DFT results

compound; space group; functional; enthalpy of mixing ΔH_mix from the Pm-3n end members Nb3Al and Nb3Ga [meV per atom]
cubic Nb6AlGa; Pm-3, cubic; PET-MAD-S 1.6 (machine-learned potential); 0.135